Calculated properties

wurtzite aluminum nitride, H-Sc pair (H_i–Sc_Al), charge 0, spin 1/2, about Cs symmetry, nucleus: N with 3 Al at 1.86 to 1.87 Å and 1 Sc at 2.05 Å, 2.44 Å from the atom with the most spin, mean of 2 alike; r2SCAN on HSE06 geometries (remark: this charge is never the stable one; in a test radical the isotropic part was over 25% off the all-electron value); isotropic ¹⁴N hyperfine coupling a: 4.95 MHz; axial ¹⁴N hyperfine coupling b (A∥ = a + 2b): 2.33 MHz